First-principles data

PbGeSi16C2 in Cm was studied in DFT (r2SCAN) (remark: doubtful: it includes the strain energy of another functional's geometry), where its energy of mixing from GeSi8C and PbSi8C in the R3m structure equals -1.332 meV/atom.